Calculated properties

Compound; Symmetry; Case; Method; Result
Ca₇Pd₈GeTe₈O₄₈; No. 143; -; DFT (r2SCAN); incompressibility 104 GPa
Ba₁₅VP₄₈; No. 1; -; hybrid DFT (HSE06); calculated E_gap 1.83 eV
Sr₂₃Ca₈CuO₃₂; No. 47; -; r2SCAN0; cell volume per atom 16.0 Å³ per atom
triple perovskite NaBa₃Ir₂O₉; No. 194; -; DFT (r2SCAN); "shear modulus μ 34 GPa; elastic modulus (E) 90 GPa"
Tl4CaCl6; R-3c; -; r2SCAN+rVV10; "shear modulus μ 10 GPa; elastic modulus (E) 26 GPa"
Y₅Sn₃; No. 193; (101̄2) surface; DFT (r2SCAN); work function φ 3.64 eV
Fe3C-type Pd₃Si; -; -; DFT (r2SCAN); energy cost of the most favourable interchange of two atoms of different species 2.70 eV
SrPtGe2; Immm; -; DFT (r2SCAN); energy cost of the most favourable interchange of two atoms of different species 1.07 eV
LaRuAl₄Ge₂; No. 123; -; r2SCAN+rVV10; magnetization M 0.00 μB per atom
Bi₁₆MnSn₁₅O₅₆; No. 2; -; hybrid DFT (HSE06); calculated E_gap 2.98 eV
Sc₃P₂S; No. 71; (105) surface; DFT (r2SCAN); work function φ 3.38 eV
BaV₄O₉; No. 13; (100) surface; r2SCAN+U; IP 3.58 eV
NbV; No. 221; -; DFT (r2SCAN); magnetization M 0.00 μB per atom
Sr₃La₄O₉; No. 9; -; hybrid DFT (HSE06); calculated minimum vertical gap between the valence and conduction bands 5.33 eV
Cs2K2TeO5; P42/mnm; interstitial Fe; DFT (r2SCAN); "relaxation volume of one Fe interstitial 47.4 Å³; change in total magnetic moment of the cell on adding one Fe atom 4 Bohr magnetons"
ordered CuIn₀.₅Ga₀.₅TeSe; No. 5; zinc interstitial (Znᵢ); the study of a defect in HSE06 (with r2SCAN+rVV10's lattice and size correction); "HSE06 donor ionization energy 0.37 eV; deepest defect level from the nearest band edge (HSE06) 0.37 eV"
Sc₅GeSe₅; No. 12; (101) surface; DFT (r2SCAN); work function φ 3.82 eV
ordered KTe₀.₅S₁.₅; No. 147; -; r2SCAN+rVV10; incompressibility 15 GPa
La3Sb2S; P-3m1; -; r2SCAN+rVV10; formation enthalpy -1.80 eV atom⁻¹
MnGa₄Al; No. 140; -; DFT (r2SCAN); average energy of a set of vacancies 0.77 eV
Zr₈Ga₄CN₃; No. 164; (011̄1) surface; DFT (r2SCAN); γ_surf 1.76 J/m2
CoAs₂O₆; No. 162; -; r2SCAN+U; cell volume per atom 9.9 Å³ per atom
Ag₂SnTe₂S; No. 36; -; r2SCAN+rVV10; cell volume per atom 29.6 Å³ per atom
rhodonite (manganese metasilicate); -; neutral vacancy on the oxygen sublattice (V_O), O-rich chemical potentials; r2SCAN+U; defect formation enthalpy ΔHf 5.46 eV
ZrSnO₄; No. 65; gap: HSE06, wavelength: 589, thickness: 500; r2SCAN with independent particles and HSE06's gap, at 589 nm; "real part of the refractive index at 589 nm (provided the direct gap exceeds the photon energy) 2.03; refractive-index anisotropy Δn at 589 nm (when below the direct energy gap) 0.120"
Zr5Sb4; P63/mcm; (11-22) surface, slab: large; RPBE; hydrogen adsorption energy calculated with the RPBE functional -0.91 eV
WCd₈Ge₇P₁₆; No. 82; -; r2SCANh; calculated E_gap 0.63 eV
uzonite (tetraarsenic pentasulfide); -; -; r2SCAN+D4; S vacancy formation energy E_vac at the surface 0.29 eV
GaGeO₂; No. 166; (011̄2) surface; DFT (r2SCAN); work function φ 4.48 eV
Pr₂HgSi₂; No. 127; (201) surface; DFT (r2SCAN); γ_surf 0.95 J/m2
sodium zinc orthosilicate; No. 7; -; hybrid DFT (HSE06); calculated minimum vertical gap between the valence and conduction bands 5.37 eV
Zr₁₁Sn; No. 194; spin-unpolarized; DFT (r2SCAN); formation enthalpy -0.11 eV atom⁻¹